| Crystal | Case | Theory | Remark | Result |
|---|---|---|---|---|
| CH2CH2CH2CH2CH2 ring adsorbed on Al/Sc-terminated Al3Sc(111) | - | detailed balance with unit sticking on rev-vdW-DF2 | this method missed its lab check on binding energies | log10(k_des/s⁻¹) at 200 °C 11.7; log10(k_des/s⁻¹) at 300 °C 12.4; log10(k_des/s⁻¹) at 400 °C 12.9 |
| (B, La)-codoped w-AlN with B on 12.5% and La on 12.5% of cation sites | relaxed lattice parameters and positions (zero stress), one Al36B6La6N48 SQS, no configurational averaging | LDA | - | static dielectric tensor component ε11 = ε22 at constant strain (3 ∥ c) 13.17; static k value along c at fixed strain 14.40 |
| one potassium atom on free-standing monolayer 1H-WSe2 with one tungsten vacancy | - | HSE06+rVV10 on r2SCAN+rVV10 geometries | not checked against measurements | crossing barrier from the upper face to the lower face, with the landed adatom as initial state 2.49 eV; penetration barrier from below, relative to the landing site 2.49 eV |
| amorphous Al2O3 with 7.2×10¹⁴ OH/cm² | reaction [C6H5N]H* + Mo(NtBu)2(NMe2)2 → [C6H5N]Mo(NtBu)2(NMe2)* + HNMe2 (Mo(NtBu)2(NMe2)2 = bis(tert-butylimido)bis(dimethylamido)molybdenum) at a full inhibitor layer of aniline (bound by aniline + OH* → C6H6N* + H2O; 4.5 per nm²), less one molecule per cell,, 1.11 nm² surface unit cell | optB88-vdW//r2SCAN+rVV10 | not checked against measurements; crowded by its periodic images; one patch of a glass that a learned potential made; the slab has a lower form | activation barrier relative to the adsorbed state 2.70 eV |